tetragonal TiFeCoPt (P4mm) was studied in PET-OMat-S (machine-learned potential), where its lowest optical phonon at the zone centre (negative if imaginary) equals 123.0 cm⁻¹. Within PBE+U, cubic Ba₂CaMoO₆ (Fm3̄m) is found to have a lowest optical phonon at the zone centre (negative if imaginary) of -76.47 cm⁻¹. Within PBE+D3(BJ), rhombohedral Al₂NP (R3m) (+0.5% [112̄0] uniaxial strain) is found to have a lowest optical phonon at the zone centre (negative if imaginary) of 149.3 cm⁻¹. Ga4P2AsSb (P1) (on the lattice of In4P2AsSb) was studied in PET-OMAD-S (machine-learned potential), where its lowest optical phonon at the zone centre (negative if imaginary) equals 62.26 cm⁻¹. Within DFT (PBEsol), Zn2SeTe (R3m) is found to have a lowest optical phonon at the zone centre (negative if imaginary) of 45.26 cm⁻¹. tetragonal SnGe₃ (P4̄m2) (biaxially strained by +2% in the (100) plane) was studied in PET-OMAD-S (machine-learned potential), where its lowest optical phonon at the zone centre (negative if imaginary) equals 56.96 cm⁻¹. hexagonal Sb₂SC (P6₃/mmc) was studied in MACE-MPA-0 (machine-learned potential), where its lowest optical phonon at the zone centre (negative if imaginary) equals -165.8 cm⁻¹. tetragonal ZnSn₃O₄ (P4mm) was studied in rev-vdW-DF2, where its lowest optical phonon at the zone centre (negative if imaginary) equals 30.01 cm⁻¹. Within PBE+D3(BJ), trigonal S (P3₁21) (biaxially strained by +1.6% in the (112̄0) plane) is found to have a lowest optical phonon at the zone centre (negative if imaginary) of 123.3 cm⁻¹. TlBi2 (P6/mmm) was studied in MACE-MPA-0 (machine-learned potential), where its lowest optical phonon at the zone centre (negative if imaginary) equals 30.31 cm⁻¹. trigonal SiGe (P3m1) (biaxially strained by -0.75% in the (0001) plane) was studied in GFN1-xTB (tight binding), where its lowest optical phonon at the zone centre (negative if imaginary) equals 56.61 cm⁻¹. trigonal CdMnS₂ (P3̄m1) was studied in SevenNet-l3i5 (machine-learned potential) (remark: not the ground state), where its lowest optical phonon at the zone centre (negative if imaginary) equals 49.54 cm⁻¹.